First-principles data

crystal  system  theory  remark  Ta 4f7/2 core-level binding energy relative to E_F (calibrated against one experimental peak) [eV]  Ta 4f7/2 chemical shift referenced to the substrate's own Ta 4f7/2 line [eV]  ΔBE_initial(Ta 4f7/2) vs. substrate peak [eV]  Ta 4f7/2 final-state shift vs. the substrate line [eV]
clean (110) surface of tantalum  surface Ta atom (bonded to 10 Ta, and to C and Ru of the adsorbate; level with the adsorbate-free surface's top heavy atom; one of 3 alike) beside the adsorbed product of the step Ru(dmbd)(CO)3 → Ru(dmbd)(CO)2* + CO* (dmbd = 2,3-dimethylbutadiene), adsorbed at an areal density of 0.81/nm²  r2SCAN ΔSCF on r2SCAN+rVV10 geometries  its lab check passed, but had no case like this; the product may have lower forms  22.03  0.46  0.41  0.05